Simulation summary

- SiI4 adsorbed on Si-terminated HfSi(210) (axes b < c < a): rev-vdW-DF2 (remark: an adsorbate has partly split; a pose with a barely broken bond is lower; some starts fell apart, so it may be short-lived) closest I(ads)–Hf(surf) contact 2.83 angstrom, nearest-neighbor distance from adsorbate Si to surface Si 2.42 angstrom, length of the longest I-Si bond within the adsorbed species 3.03 angstrom
- bixbyite In2O3 [Ia-3, No. 206], substitutional B on the O site (B(O)), charge state +5, B relaxed off-center, resembling an interstitial–vacancy pair, free-carrier scattering neglected: HSE06 (partly with r²SCAN force constants) + T-matrix and Boltzmann transport (remark: the same calculation in r2SCAN missed its lab check on dopants that give free carriers; the defect's scattering is probably a little low) threshold defect concentration (10% decrease in lattice thermal conductivity κ_lat, 300 K) 1.5e+19 cm⁻³, threshold defect concentration (50% decrease in lattice thermal conductivity κ_lat, 300 K) 2.7e+20 cm⁻³
- GaAs, Ga–Ga defect pair (Ga(As)–Ga(As)), charge 0, spin 1, about Cs symmetry, nucleus: As with 4 Ga at 2.45 to 2.47 Å, 3.98 Å from the atom with the most spin: DD-PBE0 on HSE06 geometries (remark: the ground state is unsure; the isotropic part lacks core polarization) isotropic hyperfine coupling to arsenic-75 10.1 MHz, ⁷⁵As anisotropic hyperfine constant b (A∥ = a + 2b) 9.34 MHz
- an extra Mo atom in amorphous TeO2, charge +4, mean over cells' lowest sites: r2SCAN (remark: a learned potential made the glass) Bader charge on the Mo atom 2.79 e, total spin magnetic moment 0.0 μ_B
- amorphous GaZnO_x (Ga/Zn = 1/1), O atom (bonded to 2 Ga and 1 Zn; 2.87 Å from the defect) at interstitial H (charge -1; as H on metal; nearest metals Zn at 1.6 Å, Ga at 2.1 Å, Ga at 2.4 Å, Zn at 3.0 Å and Zn at 3.1 Å): r2SCAN (remark: not checked against measurements; a learned potential made the glass; usually not the lowest form at this charge; without the cell's charged background, about 0.2 eV higher per unit of positive charge; with the core hole its sign may differ) initial-state O 1s core-level binding energy shift relative to the O average in the defect-free film -0.02 eV, defect-induced initial-state shift in the O 1s binding energy of the same atom -0.23 eV
- reaction Mo((CH3)3CN)2(HN(CH3)2)(NH)* → Mo((CH3)3CN)2(NH)* + HN(CH3)2* on Mo/N-terminated β-Mo2N(001): harmonic transition-state theory on rev-vdW-DF2 (remark: this method missed its lab check on barriers) base-10 logarithm of the forward reaction rate constant in s⁻¹ at 200 °C 8.9, base-10 logarithm of the forward reaction rate constant in s⁻¹ at 300 °C 9.6, base-10 logarithm of the forward reaction rate constant in s⁻¹ at 400 °C 10.1
- fluorinated wurtzite ZnO(10-10) with 11.9 F per nm², F atom (bonded to C; one of 6 alike) of intact adsorbed hexafluoroacetylacetone (enol), surface concentration Γ = 0.75 nm⁻²: PBEsol ΔSCF on r²SCAN+rVV10 geometries (remark: not checked against measurements; the surface is metastable, as it has a lower form; at best metastable, as a reacted form is lower; a bond of the surface opens) F 1s binding energy shift with respect to F bonded to C in Hhfac vapor, average of 6 like atoms -0.06 eV
- Ta-O bond-breaking step in wet etching of Ta2O5 (modeled by the TaO(OH)2-OTaO(OH)2 cluster) by liquid water, pure-water hydrolysis, 6 explicit water molecules added: r²SCAN-D4/SMD//B3LYP-D4 (remark: this method missed its lab check; the change with temperature is unreliable; the metal has fewer neighbors than in many solids, so may react far more easily than its film; the metal may hold too few waters; ωB97M-V's barriers on metals are below measured ones; forms with a further bridge, which can be much lower, were left out) lg(k/s⁻¹) per bond from Eyring theory in pure H2O at 80 °C 2.9, lg(k/s⁻¹) per bond from Eyring theory in pure H2O at 160 °C 4.7